Calculated properties

With vdW-DF-C09, we obtain for BrILu in P2_1/m, No. 11 an average volume per atom of 29.8 Å3/atom.
Calculations on As3Fe5Sb in Imm2, No. 44 with r²SCAN (remark: doubtful) yield an average volume per atom of 15.7 Å3/atom.
Calculations on Ti4Mo5Al in P4/mmm with PBEsol yield an average volume per atom of 15.2 Å3/atom.
With MACE-MPA-0 (machine-learned potential), we obtain for CGe3Sn2 in P3m1, No. 156 an average volume per atom of 22.7 Å3/atom.